Computed values

Task: estimate the DFT-r2SCAN result for InTiTaO₆ (indium titanium tantalum oxide) (P-31c).
Answer: number of 5s electrons per indium atom in filled states 0.5, occupied In 5s band center relative to the valence band maximum -5.05 eV, number of 5p electrons per indium atom in filled states 0.7, occupied In 5p band center relative to the valence band maximum -3.58 eV, number of 3d electrons per titanium atom in filled states 1.9 and occupied Ti 3d band center relative to the valence band maximum -3.02 eV